Simulation summary

fluorite calcium difluoride, interstitial Cr (Cr_i) diffusion, path: the lowest for long-range travel, charge +1; DFT-PBEsol (remark: depends on the cell's size; the supercell may bias an open shell's anisotropy; not checked against measurements); slope of the migration barrier with tensile biaxial strain in the (001) plane (minimum over orientations): -110 meV/%; slope of the migration barrier with tensile biaxial strain in the (001) plane (maximum over orientations): -84 meV/%; slope of the migration barrier with tensile strain under uniaxial stress along [110] (minimum over orientations): -111 meV/%; slope of the migration barrier with tensile strain under uniaxial stress along [110] (maximum over orientations): 68 meV/%
theta-aluminium oxide, interstitial Fe (Fe_i) diffusion, path: the lowest for long-range travel along one line, charge +1; DFT (r2SCAN) (remark: the supercell may bias an open shell's anisotropy; not checked against measurements); slope of the migration barrier with tensile biaxial strain in the (001) plane: 8 meV/%; slope of the migration barrier with tensile strain under uniaxial stress along [100]: -6 meV/%